Calculations on hexagonal Be2Hf in P6/mmm with GGA-PBEsol yield a density of states within about 0.4 eV of the Fermi level of 0.577 states/eV per atom.
Calculations on tetragonal WFe2Al in P4/mmm with GGA-PBEsol yield a lowest optical phonon at the zone centre (negative if imaginary) of 174.4 cm⁻¹.
With r2SCAN+rVV10+SOC, we obtain for the (110) facet of cubic ZrAuZn2 in F-43m (t_film = 11.4 Å) a density of states within about 0.2 eV of the Fermi level of 0.330 states/eV per atom.
With GGA-PBEsol, we obtain for the (11-20) facet of rhombohedral InBiTe2 in R-3m (t_film = 9.0 Å) an electron affinity of 4.00 eV.
With GGA-PBEsol, we obtain for the (110) surface of GdCu in Pm-3m (12.2 Å film) (remark: doubtful) a net magnetic moment of 3.58 μB/atom.
Calculations on a lead atom occupying an aluminum lattice site (Pb_Al) in tetragonal Cu9GaAl2 in P4/mmm (on 1 of 8 sublattice sites) with optPBE-vdW yield a density of states within about 0.4 eV of the Fermi level of 0.286 states/eV per atom.
With HISS, we obtain for an isolated sheet of triclinic In2SiS2Se in P-1 (thickness 1 layer) a mean electron effective mass of 0.64 m_e.
With HSE, we obtain for hexagonal Ni3In2Bi in P-6m2 a density of states within about 0.4 eV of the Fermi level of 0.323 states/eV per atom.
With r²SCAN, we obtain for tetragonal Ti3CuPt2 in P4/mmm a volume of 14.9 Å³/atom.
With GGA-PBEsol, we obtain for an indium atom occupying an aluminum lattice site (In_Al) in cubic Cr3Al in Pm-3n (12.5% In doping) a density of states within about 0.4 eV of the Fermi level of 0.676 states/eV per atom.
With HSE, we obtain for cubic Co4CuSe8 in F-43m a calculated band gap of 0.00 eV.
With r²SCAN, we obtain for an aluminum atom occupying a tin lattice site (Al_Sn) in rhombohedral In6Sn in R-3 (on 1 of 5 sublattice sites) (remark: doubtful) a density of states within about 0.4 eV of the Fermi level of 0.499 states/eV per atom.
With rVV10, we obtain for an isolated sheet of orthorhombic digallium pentatelluride (Ga2Te5) in Cmc21 (thickness 1 layer) a hole mass (harmonic mean over directions) of 0.457 m_e.
Calculations on the (11-20) facet of hexagonal Sc3Zr in P-6m2 (t_film = 4.9 Å) with HSE yield a density of states within about 0.2 eV of the Fermi level of 0.736 states/eV per atom.
With LDA, we obtain for a (11-20)-cut slab of ordered Mg0.25Cd0.5Hg0.25Te (roughly 9 angstroms thick) a calculated smallest direct gap of 1.246 eV.
Calculations on a neutral zirconium monovacancy (V_Zr) in tetragonal Zr2CoNi9 in P4/mmm (48-atom host supercell) with BEEF-vdW yield a density of states within about 0.4 eV of the Fermi level of 0.933 states/eV per atom, a spin polarisation near the Fermi level of -52.38 % and a largest spin moment on one atom of 1.971 μB.
Calculations on a neutral antimony monovacancy (V_Sb) in trigonal ordered LaPtSb0.5P0.5 in P3m1 (24-atom supercell, elemental reference states) with LDA (remark: doubtful: it includes the strain energy of another functional's geometry) yield a formation energy of 2.79 eV.
Calculations on a neutral rhodium antisite on the sodium site (Rh_Na) in rhombohedral NaRhSe2 in R-3m (28-atom host supercell) with GGA-PBEsol yield a calculated gap between filled and empty levels of 0.080 eV.
Calculations on triclinic Pt6Ag3AuCu4 in P1 with PET-OMAD-S (machine-learned potential) yield a volume of 14.5 Å³/atom.
With r2SCAN+D3(BJ), we obtain for orthorhombic BeHg3Te2S2 in Amm2 a formation energy of -0.24 eV/atom.
With r2SCAN+SOC, we obtain for the (10-10) facet of trigonal IrRhPd in P-3m1 (t_film = 4.7 Å) a density of states within about 0.2 eV of the Fermi level of 1.457 states/eV per atom.
With HSE, we obtain for rhombohedral CaGa2As2O7 in R32 a mean electron effective mass of 1.52 m_e.
With LDA, we obtain for the (100) surface of TiRh2Al in I4/mmm (6.2 Å film) a work function of 4.43 eV.
In the lab, undoped GaSb (zincblende, F-43m) shows a band gap of 0.75 eV (300 K, direct). Calculations on a bromine atom occupying an antimony lattice site (Br_Sb) in zinc-blende gallium antimonide in F-43m (on 1 of 16 sublattice sites) with HSE yield a calculated widest gap near the Fermi level of 0.373 eV and a calculated gap between filled and empty levels of 0.000 eV.